r2SCAN predicts that He_i^0 in HfCu2As2 (P-3m1, no. 164) (30-atom cell, from the pure elements) has a formation energy of 1.2 eV.